DFT results

anatase (TiO2), at 7.5 GPa
functional: GGA-PBEsol
elastic Debye temperature: 581.7 K
experiment: TiO2 (rutile, P42/mnm) at ambient pressure: Debye temperature 781 K (from elastic constants, averaged acoustic velocities)

2H-SiC (P63mc)
functional: GGA-PBEsol
elastic Debye temperature: 1140 K
experiment: SiC (3C, F-43m): Debye temperature 1200 K (300 K)